Compound; Case; Functional; Remark; 33 component of the piezoelectric strain tensor d [pm/V]; 31 component of the piezoelectric strain tensor d [pm/V]; 15 component of the piezoelectric strain tensor d [pm/V]; Effective thin-film piezoelectric constant d33,f, clamped in plane, along c [pm/V]
wurtzite AlN with Be on 8.33% of the cation sites and Ti on 8.33% of the cation sites; stress-free, one quasi-random Al40Be4Ti4N48 cell, single domain; PBEsol; the same calculation in r2SCAN+rVV10 missed its lab check; 8.7; -3.2; -2.4; 6.19